{"compound": "Ba2Pt4AgAs3", "space_group": "P-4m2", "method": "r2SCAN meta-GGA", "mean net atomic charge of Ba from Bader analysis [e]": 1.33, "mean net atomic charge of Pt from Bader analysis [e]": -0.63, "mean net atomic charge of Ag from Bader analysis [e]": 0.06, "mean net atomic charge of As from Bader analysis [e]": -0.06}
{"compound": "Rb2KPaCl8", "space_group": "P2/m", "method": "r2SCAN+rVV10", "mean net atomic charge of Rb from Bader analysis [e]": 0.87, "mean net atomic charge of K from Bader analysis [e]": 0.89, "mean net atomic charge of Pa from Bader analysis [e]": 2.67, "mean net atomic charge of Cl from Bader analysis [e]": -0.66}
{"compound": "NbV5Ir2", "space_group": "P-4m2", "method": "r2SCAN meta-GGA", "mean net atomic charge of Nb from Bader analysis [e]": 0.76, "mean net atomic charge of V from Bader analysis [e]": 0.80, "mean net atomic charge of Ir from Bader analysis [e]": -2.38}
{"compound": "Cs3BO3", "space_group": "Pbam", "method": "r2SCAN meta-GGA", "mean net atomic charge of Cs from Bader analysis [e]": 0.82, "mean net atomic charge of B from Bader analysis [e]": 2.36, "mean net atomic charge of O from Bader analysis [e]": -1.61}
{"compound": "HoNi2P2", "space_group": "I4/mmm", "method": "r2SCAN meta-GGA", "mean net atomic charge of Ho from Bader analysis [e]": 1.66, "mean net atomic charge of Ni from Bader analysis [e]": -0.05, "mean net atomic charge of P from Bader analysis [e]": -0.78}
{"compound": "YFe2Al10", "space_group": "Cmcm", "method": "r2SCAN meta-GGA", "mean net atomic charge of Y from Bader analysis [e]": 1.55, "mean net atomic charge of Fe from Bader analysis [e]": -3.68, "mean net atomic charge of Al from Bader analysis [e]": 0.58}
{"compound": "MnSe", "space_group": "Amm2", "method": "r2SCAN meta-GGA", "mean net atomic charge of Mn from Bader analysis [e]": 1.10, "mean net atomic charge of Se from Bader analysis [e]": -1.10}
{"compound": "Ba2MgHfSe5", "space_group": "Cmc2_1", "method": "r2SCAN+rVV10", "mean net atomic charge of Ba from Bader analysis [e]": 1.45, "mean net atomic charge of Mg from Bader analysis [e]": 1.64, "mean net atomic charge of Hf from Bader analysis [e]": 2.12, "mean net atomic charge of Se from Bader analysis [e]": -1.33}
{"compound": "ScF3", "space_group": "P6/mmm", "method": "r2SCAN meta-GGA", "mean net atomic charge of Sc from Bader analysis [e]": 2.29, "mean net atomic charge of F from Bader analysis [e]": -0.76}
{"compound": "Mg2Co2P", "space_group": "P4/mbm", "method": "r2SCAN meta-GGA", "mean net atomic charge of Mg from Bader analysis [e]": 1.56, "mean net atomic charge of Co from Bader analysis [e]": -0.98, "mean net atomic charge of P from Bader analysis [e]": -1.17}
{"compound": "CrPt8", "space_group": "I4/mmm", "method": "r2SCAN meta-GGA", "mean net atomic charge of Cr from Bader analysis [e]": 1.23, "mean net atomic charge of Pt from Bader analysis [e]": -0.15}
{"compound": "Mg2Cu3Zn", "space_group": "R-3m", "method": "r2SCAN meta-GGA", "mean net atomic charge of Mg from Bader analysis [e]": 1.55, "mean net atomic charge of Cu from Bader analysis [e]": -0.85, "mean net atomic charge of Zn from Bader analysis [e]": -0.56}
{"compound": "RbNa2AsO4", "space_group": "I-42m", "method": "r2SCAN meta-GGA", "mean net atomic charge of Rb from Bader analysis [e]": 0.85, "mean net atomic charge of Na from Bader analysis [e]": 0.88, "mean net atomic charge of As from Bader analysis [e]": 2.76, "mean net atomic charge of O from Bader analysis [e]": -1.34}
{"compound": "C15H15N3S", "space_group": "P-1", "method": "r2SCAN+rVV10", "mean net atomic charge of C from Bader analysis [e]": 0.09, "mean net atomic charge of H from Bader analysis [e]": 0.11, "mean net atomic charge of N from Bader analysis [e]": -0.99, "mean net atomic charge of S from Bader analysis [e]": -0.05}
{"compound": "YAg2GeSe4", "space_group": "Cm", "method": "r2SCAN meta-GGA", "mean net atomic charge of Ag from Bader analysis [e]": 0.41, "mean net atomic charge of Y from Bader analysis [e]": 1.97, "mean net atomic charge of Ge from Bader analysis [e]": 0.76, "mean net atomic charge of Se from Bader analysis [e]": -0.89}
{"compound": "Y8S11", "space_group": "Cmcm", "method": "r2SCAN meta-GGA", "mean net atomic charge of Y from Bader analysis [e]": 1.97, "mean net atomic charge of S from Bader analysis [e]": -1.43}
{"compound": "CsPaI6", "space_group": "R-3m", "method": "r2SCAN+rVV10", "mean net atomic charge of Cs from Bader analysis [e]": 0.86, "mean net atomic charge of Pa from Bader analysis [e]": 2.14, "mean net atomic charge of I from Bader analysis [e]": -0.50}
{"compound": "Sc9C2Bi3", "space_group": "P-3m1", "method": "r2SCAN meta-GGA", "mean net atomic charge of Sc from Bader analysis [e]": 1.23, "mean net atomic charge of C from Bader analysis [e]": -2.42, "mean net atomic charge of Bi from Bader analysis [e]": -2.07}
{"compound": "Li2ZnSi", "space_group": "P6_3/mmc", "method": "r2SCAN meta-GGA", "mean net atomic charge of Li from Bader analysis [e]": 0.86, "mean net atomic charge of Zn from Bader analysis [e]": -0.24, "mean net atomic charge of Si from Bader analysis [e]": -1.48}
{"compound": "Fe7Pt", "space_group": "Im-3m", "method": "r2SCAN meta-GGA", "mean net atomic charge of Fe from Bader analysis [e]": 0.19, "mean net atomic charge of Pt from Bader analysis [e]": -1.32}
{"compound": "GdCu2O4", "space_group": "C2/c", "method": "r2SCAN meta-GGA", "mean net atomic charge of Gd from Bader analysis [e]": 2.19, "mean net atomic charge of Cu from Bader analysis [e]": 1.19, "mean net atomic charge of O from Bader analysis [e]": -1.14}
{"compound": "Rb3K4AgF8", "space_group": "C2/m", "method": "r2SCAN meta-GGA", "mean net atomic charge of Rb from Bader analysis [e]": 0.88, "mean net atomic charge of K from Bader analysis [e]": 0.87, "mean net atomic charge of Ag from Bader analysis [e]": 0.73, "mean net atomic charge of F from Bader analysis [e]": -0.86}
{"compound": "Tl2BaCdF6", "space_group": "P21/c", "method": "r2SCAN meta-GGA", "mean net atomic charge of Tl from Bader analysis [e]": 0.85, "mean net atomic charge of Ba from Bader analysis [e]": 1.71, "mean net atomic charge of Cd from Bader analysis [e]": 1.49, "mean net atomic charge of F from Bader analysis [e]": -0.82}
{"compound": "LaAlTe3", "space_group": "C2/m", "method": "r2SCAN+rVV10", "mean net atomic charge of La from Bader analysis [e]": 1.75, "mean net atomic charge of Al from Bader analysis [e]": 1.99, "mean net atomic charge of Te from Bader analysis [e]": -1.25}
{"compound": "YTiAu4", "space_group": "P4/mmm", "method": "r2SCAN meta-GGA", "mean net atomic charge of Y from Bader analysis [e]": 1.78, "mean net atomic charge of Ti from Bader analysis [e]": 1.55, "mean net atomic charge of Au from Bader analysis [e]": -0.83}
{"compound": "ScZr2Zn", "space_group": "Cm", "method": "r2SCAN meta-GGA", "mean net atomic charge of Sc from Bader analysis [e]": 1.18, "mean net atomic charge of Zr from Bader analysis [e]": 0.11, "mean net atomic charge of Zn from Bader analysis [e]": -1.39}
{"compound": "AgCuAs2O6", "space_group": "C2/c", "method": "r2SCAN meta-GGA", "mean net atomic charge of Ag from Bader analysis [e]": 0.76, "mean net atomic charge of Cu from Bader analysis [e]": 0.81, "mean net atomic charge of As from Bader analysis [e]": 2.75, "mean net atomic charge of O from Bader analysis [e]": -1.18}
{"compound": "Sr3Au4Ga2", "space_group": "C2/m", "method": "r2SCAN meta-GGA", "mean net atomic charge of Sr from Bader analysis [e]": 1.42, "mean net atomic charge of Au from Bader analysis [e]": -1.12, "mean net atomic charge of Ga from Bader analysis [e]": 0.11}
{"compound": "KPbInBr6", "space_group": "P-31c", "method": "r2SCAN+rVV10", "mean net atomic charge of K from Bader analysis [e]": 0.86, "mean net atomic charge of Pb from Bader analysis [e]": 1.21, "mean net atomic charge of In from Bader analysis [e]": 1.55, "mean net atomic charge of Br from Bader analysis [e]": -0.60}
{"compound": "Ti5Al2Sn", "space_group": "I4/mmm", "method": "r2SCAN meta-GGA", "mean net atomic charge of Ti from Bader analysis [e]": 0.68, "mean net atomic charge of Al from Bader analysis [e]": -0.85, "mean net atomic charge of Sn from Bader analysis [e]": -1.71}
{"compound": "Sc8Ni2Ag", "space_group": "C2/m", "method": "r2SCAN meta-GGA", "mean net atomic charge of Sc from Bader analysis [e]": 0.90, "mean net atomic charge of Ni from Bader analysis [e]": -2.60, "mean net atomic charge of Ag from Bader analysis [e]": -2.02}
{"compound": "Ru(CO)6(BF4)2", "space_group": "I4/m", "method": "r2SCAN+rVV10", "mean net atomic charge of Ru from Bader analysis [e]": 1.17, "mean net atomic charge of B from Bader analysis [e]": 2.52, "mean net atomic charge of C from Bader analysis [e]": 1.22, "mean net atomic charge of O from Bader analysis [e]": -1.10, "mean net atomic charge of F from Bader analysis [e]": -0.86}